First-principles data

| crystal | symmetry | system | method | shortest B-C distance [Å] | distance of B from the nearest ideal V site (a vacated one) [Å] |
|---|---|---|---|---|---|
| V2AlC | P63/mmc | B trapped at a vacancy of V, B next to 3 C | r²SCAN | 1.61 | 0.85 |